Simulation summary

Calculations on Cd₄S₂TeSe (P4̄m2) (3/3 superlattice) with Stillinger-Weber (force field) yield a volume per atom of 27.6 A^3/atom.
Calculations on a sheet of MoS2 (two layers, parallel, S over S) with DFT (LDA) yield an ionization energy of 5.77 eV.
With DFT-HSE06, we obtain for a sheet of SnS₂ (bilayer, 180° twist, S on top of S) an ionization energy of 7.34 eV.
With DFT-PBE, we obtain for Ni4SiGe3 (Pm) a mean interatomic distance between nickel and its 10 nearest neighbouring atoms of 2.565 angstrom.